Calculated properties

Q: What does TASK give for an N dangling bond (backed by two Si) with Se in place of the N near the interface of SiO2 on Si3N4 (6.0 Å into the a-Si3N4 from interface 2) (remark: one site in one model; the glass itself may hold the carrier; the same calculation in HSE06 missed its lab check)?
A: The transition level above valence band of amorphous Si3N4 (+1/0) is 0.00 eV.